Computed values

| Crystal | Space group | Theory | Result |
|---|---|---|---|
| BiK₂Rb₄Sb | P-6m2 | r2SCAN+rVV10 | mean atomic volume 46.7 A^3/atom |
| C₁₈H₁₂ClN₅ | P-1 | r2SCAN+rVV10 | E_above_hull 285 meV per atom; cohesion energy 5.28 eV atom⁻¹; mass per unit volume 1.49 g/cc |
| Al₄ZnCu | I4₁/amd | DFT (r2SCAN) | ε_2 at 3 eV excluding the intraband (Drude) term 23; ε_2 at 5 eV excluding the intraband (Drude) term 4.5 |
| AlZn₃Hf₂ | P6₃/mmc | DFT (r2SCAN) | plasma frequency 3.91 eV; r.m.s. Fermi speed 4.40 ×10⁵ m/s; ρ·λ 15.0 ×10⁻¹⁶ Ω m²; smallest intraband plasma frequency 3.91 eV; maximum plasma energy ħω_p 3.92 eV; ρ × λ (best axis) 14.6 ×10⁻¹⁶ Ω m² |
| Pt₄Rh₄W | I4/mmm | DFT (r2SCAN) | average QTAIM atomic volume of W 12.2 Å³; average QTAIM atomic volume of Rh 14.0 Å³; average QTAIM atomic volume of Pt 15.7 Å³ |
| La2Mg4RuCu | Amm2 | DFT (r2SCAN) | N(E_F) 0.72 per eV per atom |
| Ag3TeS | R-3 | DFT (r2SCAN) | Ag 4d projected DOS at the Fermi level (states/eV per Ag atom) 0.16; Te 5s projected DOS at the Fermi level (states/eV per Te atom) 0.015; Te 5p projected DOS at the Fermi level (states/eV per Te atom) 1.18; S 3p projected DOS at the Fermi level (states/eV per S atom) 0.80 |
| In₅IrPr | P4/mmm | DFT (r2SCAN) | lightness in the CIE L*a*b* color space 79; a* 1; b* 1; CIELAB chroma 1 |